Calculated properties

At the scalar-relativistic LDA level, a free pair of neutral krypton and platinum atoms (lowest-lying state found, central collision (b = 0), energy in the centre-of-mass frame) (remark: not checked against measurements) shows a distance of closest approach (at 300 eV) of 0.941 Å, a distance of closest approach (at 1000 eV) of 0.700 Å and a distance of closest approach (at 3000 eV) of 0.514 Å.
At the scalar-relativistic Hartree-Fock level, a free pair of neutral iron and tellurium atoms (lowest-lying state found, central collision (b = 0), energy in the centre-of-mass frame) (remark: not checked against measurements) shows a distance of closest approach (at 1 eV) of 2.068 Å, a distance of closest approach (at 3 eV) of 1.921 Å, a distance of closest approach (at 10 eV) of 1.678 Å, a distance of closest approach (at 30 eV) of 1.423 Å, a distance of closest approach (at 100 eV) of 1.127 Å and a distance of closest approach (at 300 eV) of 0.870 Å.
At the scalar-relativistic LDA level, a free pair of neutral ruthenium and xenon atoms (lowest-lying state found, central collision (b = 0), energy in the centre-of-mass frame) (remark: not checked against measurements) shows a distance of closest approach (at 1 eV) of 2.103 Å, a distance of closest approach (at 3 eV) of 1.966 Å, a distance of closest approach (at 10 eV) of 1.747 Å, a distance of closest approach (at 30 eV) of 1.506 Å, a distance of closest approach (at 100 eV) of 1.230 Å and a distance of closest approach (at 300 eV) of 0.974 Å.
According to scalar-relativistic Hartree-Fock, an isolated pair of neutral Li and Ne atoms (lowest electronic state found, head-on collision, by centre-of-mass energy) (remark: not checked against measurements) has a distance of closest approach (at 1000 eV) of 0.1731 Å and a distance of closest approach (at 3000 eV) of 0.0871 Å.
At the scalar-relativistic PBE0 level, a free pair of neutral carbon and indium atoms (lowest-lying state found, central collision (b = 0), energy in the centre-of-mass frame) (remark: not checked against measurements) shows a distance of closest approach (at 1 eV) of 1.612 Å, a distance of closest approach (at 3 eV) of 1.515 Å, a distance of closest approach (at 10 eV) of 1.331 Å, a distance of closest approach (at 30 eV) of 1.105 Å, a distance of closest approach (at 100 eV) of 0.841 Å and a distance of closest approach (at 300 eV) of 0.630 Å.
At the scalar-relativistic PBE0 level, a free pair of neutral iron and iodine atoms (lowest-lying state found, central collision (b = 0), energy in the centre-of-mass frame) (remark: not checked against measurements) shows a distance of closest approach (at 1000 eV) of 0.621 Å and a distance of closest approach (at 3000 eV) of 0.4458 Å.
At the scalar-relativistic LDA level, a free pair of neutral argon and rhodium atoms (lowest-lying state found, central collision (b = 0), energy in the centre-of-mass frame) (remark: not checked against measurements) shows a distance of closest approach (at 1000 eV) of 0.565 Å and a distance of closest approach (at 3000 eV) of 0.3869 Å.
At the scalar-relativistic r2SCAN level, an isolated pair of neutral Y and Cs atoms (lowest electronic state found, head-on collision, by centre-of-mass energy) (remark: not checked against measurements) shows a distance of closest approach (at 1000 eV) of 0.707 Å and a distance of closest approach (at 3000 eV) of 0.502 Å.
According to scalar-relativistic MP2, an isolated pair of neutral N and Co atoms (lowest electronic state found, head-on collision, by centre-of-mass energy) (remark: not checked against measurements; far from CCSD(T), as second order isn't enough) has a distance of closest approach (at 1 eV) of 1.159 Å, a distance of closest approach (at 3 eV) of 1.125 Å and a distance of closest approach (at 10 eV) of 1.037 Å.
At the scalar-relativistic Hartree-Fock level, a free pair of neutral vanadium and platinum atoms (lowest-lying state found, central collision (b = 0), energy in the centre-of-mass frame) (remark: not checked against measurements; lacks spin-orbit coupling, which matters here) shows a distance of closest approach (at 1 eV) of 2.000 Å, a distance of closest approach (at 3 eV) of 1.829 Å, a distance of closest approach (at 10 eV) of 1.573 Å, a distance of closest approach (at 30 eV) of 1.335 Å and a distance of closest approach (at 100 eV) of 1.081 Å.
According to scalar-relativistic Hartree-Fock, a free pair of neutral nitrogen and sulfur atoms (lowest-lying state found, central collision (b = 0), energy in the centre-of-mass frame) (remark: not checked against measurements) has a distance of closest approach (at 1000 eV) of 0.3181 Å and a distance of closest approach (at 3000 eV) of 0.1877 Å.
At the scalar-relativistic MP2 level, an isolated neutral Nb–Nb atom pair (lowest-lying state found, central collision (b = 0), energy in the centre-of-mass frame) (remark: not checked against measurements) shows a distance of closest approach (at 100 eV) of 1.113 Å, a distance of closest approach (at 300 eV) of 0.902 Å and a distance of closest approach (at 1000 eV) of 0.661 Å.
At the scalar-relativistic MP2 level, a free pair of neutral aluminum and hafnium atoms (lowest-lying state found, central collision (b = 0), energy in the centre-of-mass frame) (remark: not checked against measurements; lacks spin-orbit coupling, which matters here) shows a distance of closest approach (at 10 eV) of 1.580 Å, a distance of closest approach (at 30 eV) of 1.314 Å and a distance of closest approach (at 100 eV) of 1.030 Å.
At the scalar-relativistic Hartree-Fock level, a free pair of neutral phosphorus and barium atoms (lowest-lying state found, central collision (b = 0), energy in the centre-of-mass frame) (remark: not checked against measurements) shows a distance of closest approach (at 1000 eV) of 0.578 Å and a distance of closest approach (at 3000 eV) of 0.3877 Å.
At the scalar-relativistic CCSD(T) level, a free pair of neutral oxygen and xenon atoms (lowest-lying state found, central collision (b = 0), energy in the centre-of-mass frame) (remark: not checked against measurements) shows a distance of closest approach (at 1 eV) of 1.705 Å, a distance of closest approach (at 3 eV) of 1.555 Å, a distance of closest approach (at 10 eV) of 1.364 Å, a distance of closest approach (at 30 eV) of 1.171 Å, a distance of closest approach (at 100 eV) of 0.938 Å and a distance of closest approach (at 300 eV) of 0.702 Å.
At the scalar-relativistic Hartree-Fock level, a free pair of neutral xenon and cesium atoms (lowest-lying state found, central collision (b = 0), energy in the centre-of-mass frame) (remark: not checked against measurements) shows a distance of closest approach (at 1000 eV) of 0.761 Å and a distance of closest approach (at 3000 eV) of 0.541 Å.
At the scalar-relativistic LDA level, a free pair of neutral zinc and platinum atoms (lowest-lying state found, central collision (b = 0), energy in the centre-of-mass frame) (remark: not checked against measurements) shows a distance of closest approach (at 300 eV) of 0.885 Å, a distance of closest approach (at 1000 eV) of 0.662 Å and a distance of closest approach (at 3000 eV) of 0.4893 Å.
According to scalar-relativistic ωB97M-V, a free pair of neutral hydrogen and arsenic atoms (lowest-lying state found, central collision (b = 0), energy in the centre-of-mass frame) (remark: not checked against measurements) has a distance of closest approach (at 1 eV) of 1.070 Å, a distance of closest approach (at 3 eV) of 1.003 Å, a distance of closest approach (at 10 eV) of 0.864 Å, a distance of closest approach (at 30 eV) of 0.680 Å, a distance of closest approach (at 100 eV) of 0.4542 Å and a distance of closest approach (at 300 eV) of 0.2918 Å.
At the scalar-relativistic MP2 level, a free pair of neutral iron and indium atoms (lowest-lying state found, central collision (b = 0), energy in the centre-of-mass frame) (remark: not checked against measurements; less sure, as one determinant describes the pair poorly; far from CCSD(T), as second order isn't enough) shows a distance of closest approach (at 30 eV) of 1.364 Å.
At the scalar-relativistic ωB97M-V level, a free pair of neutral silicon and scandium atoms (lowest-lying state found, central collision (b = 0), energy in the centre-of-mass frame) (remark: not checked against measurements) shows a distance of closest approach (at 1 eV) of 1.804 Å, a distance of closest approach (at 3 eV) of 1.673 Å, a distance of closest approach (at 10 eV) of 1.443 Å, a distance of closest approach (at 30 eV) of 1.200 Å, a distance of closest approach (at 100 eV) of 0.938 Å and a distance of closest approach (at 300 eV) of 0.668 Å.
According to scalar-relativistic CCSD(T), a free pair of neutral gold and thallium atoms (lowest-lying state found, central collision (b = 0), energy in the centre-of-mass frame) (remark: not checked against measurements; lacks spin-orbit coupling, which matters here) has a distance of closest approach (at 1 eV) of 2.046 Å, a distance of closest approach (at 3 eV) of 1.965 Å, a distance of closest approach (at 10 eV) of 1.803 Å, a distance of closest approach (at 30 eV) of 1.593 Å and a distance of closest approach (at 100 eV) of 1.320 Å.
At the scalar-relativistic PBE0 level, an isolated pair of neutral Ta and Au atoms (lowest electronic state found, head-on collision, by centre-of-mass energy) (remark: not checked against measurements) shows a distance of closest approach (at 1000 eV) of 0.770 Å and a distance of closest approach (at 3000 eV) of 0.584 Å.
At the scalar-relativistic Hartree-Fock level, a free pair of neutral phosphorus and tungsten atoms (lowest-lying state found, central collision (b = 0), energy in the centre-of-mass frame) (remark: not checked against measurements; lacks spin-orbit coupling, which matters here) shows a distance of closest approach (at 1 eV) of 1.865 Å, a distance of closest approach (at 3 eV) of 1.773 Å, a distance of closest approach (at 10 eV) of 1.571 Å, a distance of closest approach (at 30 eV) of 1.338 Å, a distance of closest approach (at 100 eV) of 1.056 Å and a distance of closest approach (at 300 eV) of 0.811 Å.
At the scalar-relativistic Hartree-Fock level, a free pair of neutral beryllium and thallium atoms (lowest-lying state found, central collision (b = 0), energy in the centre-of-mass frame) (remark: not checked against measurements) shows a distance of closest approach (at 1000 eV) of 0.4037 Å and a distance of closest approach (at 3000 eV) of 0.2579 Å.
According to scalar-relativistic r2SCAN, an isolated pair of neutral S and Cs atoms (lowest electronic state found, head-on collision, by centre-of-mass energy) (remark: not checked against measurements) has a distance of closest approach (at 1 eV) of 2.014 Å, a distance of closest approach (at 3 eV) of 1.904 Å, a distance of closest approach (at 10 eV) of 1.693 Å, a distance of closest approach (at 30 eV) of 1.441 Å, a distance of closest approach (at 100 eV) of 1.141 Å and a distance of closest approach (at 300 eV) of 0.846 Å.
According to scalar-relativistic Hartree-Fock, a free pair of neutral germanium and krypton atoms (lowest-lying state found, central collision (b = 0), energy in the centre-of-mass frame) (remark: not checked against measurements) has a distance of closest approach (at 1 eV) of 2.415 Å, a distance of closest approach (at 3 eV) of 2.071 Å, a distance of closest approach (at 10 eV) of 1.715 Å, a distance of closest approach (at 30 eV) of 1.411 Å, a distance of closest approach (at 100 eV) of 1.088 Å and a distance of closest approach (at 300 eV) of 0.828 Å.
At the scalar-relativistic PBE0 level, a free pair of neutral aluminum and palladium atoms (lowest-lying state found, central collision (b = 0), energy in the centre-of-mass frame) (remark: not checked against measurements) shows a distance of closest approach (at 1000 eV) of 0.521 Å and a distance of closest approach (at 3000 eV) of 0.3512 Å.
At the scalar-relativistic LDA level, a free pair of neutral aluminum and gallium atoms (lowest-lying state found, central collision (b = 0), energy in the centre-of-mass frame) (remark: not checked against measurements) shows a distance of closest approach (at 1000 eV) of 0.4605 Å and a distance of closest approach (at 3000 eV) of 0.3066 Å.
At the scalar-relativistic LDA level, a free pair of neutral helium and lanthanum atoms (lowest-lying state found, central collision (b = 0), energy in the centre-of-mass frame) (remark: not checked against measurements) shows a distance of closest approach (at 1 eV) of 1.808 Å, a distance of closest approach (at 3 eV) of 1.567 Å, a distance of closest approach (at 10 eV) of 1.269 Å, a distance of closest approach (at 30 eV) of 0.980 Å, a distance of closest approach (at 100 eV) of 0.702 Å and a distance of closest approach (at 300 eV) of 0.4839 Å.
According to scalar-relativistic MP2, a free pair of neutral neon and silver atoms (lowest-lying state found, central collision (b = 0), energy in the centre-of-mass frame) (remark: not checked against measurements) has a distance of closest approach (at 1 eV) of 2.046 Å, a distance of closest approach (at 3 eV) of 1.751 Å, a distance of closest approach (at 10 eV) of 1.462 Å, a distance of closest approach (at 30 eV) of 1.217 Å, a distance of closest approach (at 100 eV) of 0.946 Å and a distance of closest approach (at 300 eV) of 0.706 Å.
According to scalar-relativistic CCSD(T), an isolated pair of neutral C and O atoms (lowest electronic state found, head-on collision, by centre-of-mass energy) (remark: not checked against measurements) has a distance of closest approach (at 1000 eV) of 0.2164 Å and a distance of closest approach (at 3000 eV) of 0.1175 Å.
According to scalar-relativistic Hartree-Fock, a free pair of neutral tin and tungsten atoms (lowest-lying state found, central collision (b = 0), energy in the centre-of-mass frame) (remark: not checked against measurements; lacks spin-orbit coupling, which matters here) has a distance of closest approach (at 1 eV) of 2.302 Å, a distance of closest approach (at 3 eV) of 2.112 Å, a distance of closest approach (at 10 eV) of 1.840 Å, a distance of closest approach (at 30 eV) of 1.568 Å and a distance of closest approach (at 100 eV) of 1.259 Å.